Computed values

compound  symmetry  method  net magnetization [μB per atom]  experimental value
CrPd₃Se₄  P4̄3m, no. 215  r2SCAN meta-GGA  0.00  -
Ni3TeO6  P21/c  r²SCAN+U  0.00  -
VAl₂MgO₆  P1, no. 1  r²SCAN+U  0.10  -
PuAl₂Ba₃O₈  P3̄m1, no. 164  r²SCAN+U  0.29  -
PuTl₃Rb₂O₆  C2/m, no. 12  r2SCAN meta-GGA  0.08  -
Au₄Rb₁₀S  R3̄m, no. 166  r2SCAN meta-GGA  0.17  -
Tl2TaCl4F2  C2/m  r²SCAN+rVV10  0.00  -
CoHf₄C₂  Cmcm, no. 63  r2SCAN meta-GGA  0.00  -
InHfCo₂  P4/mmm, no. 123  r2SCAN meta-GGA  0.00  -
Ga₂Ru₃Mn  Cmmm, no. 65  r2SCAN meta-GGA  0.42  -
Co₂AgK₃F₉  C2/m, no. 12  r²SCAN+U  0.00  -
SnNb2F11  Ibam  r2SCAN meta-GGA  0.07  -
Sc5ZrSn3  P63/mcm  r2SCAN meta-GGA  0.44  -
PuScCsBr₆  C2, no. 5  r²SCAN+rVV10  0.67  -
HgCu₄F₁₂  Immm, no. 71  r2SCAN meta-GGA  0.00  -
CdCuLi₂Cl₆  C2/c, no. 15  r²SCAN+U  0.10  -
Pu₂Fr₃Cl₈  P1̄, no. 2  r²SCAN+rVV10  0.85  -
U₃SrCs₂Se₈  R3m, no. 160  r²SCAN+rVV10  0.43  -
VRu6Ga5  Immm  r2SCAN meta-GGA  0.00  -
L12 Fe3Al  Pm-3m  r2SCAN meta-GGA  1.80  Fe3Al (Fm-3m): saturation moment per atom = 1.3 μB
LiEu₂AlC₄N₈  C2/c, no. 15  r2SCAN meta-GGA  0.88  -
IrSrBa₆  C2/c, no. 15  r2SCAN meta-GGA  0.11  -
CrLiF₄  I4₁md, no. 109  r²SCAN+U  0.50  -
Pu2P3N7  P21212  r2SCAN meta-GGA  0.83  -
U₃AgLi₄S₈  R3̄m, no. 166  r2SCAN meta-GGA  0.44  -
GaIrRuMn  F4̄3m, no. 216  r2SCAN meta-GGA  0.00  -
Pu₃RhNa₃S₈  R3̄m, no. 166  r2SCAN meta-GGA  0.93  -
Cs2CrCl4  I4/mmm  r²SCAN+U+rVV10  0.57  -
RhCs₂Br₄F₂  I4/mmm, no. 139  r²SCAN+rVV10  0.11  -
FeKP₂S₇  C2, no. 5  r2SCAN meta-GGA  0.00  -
ZnMn₆P₄  P6̄m2, no. 187  r2SCAN meta-GGA  0.00  -
Pd  Fm-3m  r2SCAN meta-GGA  0.42  -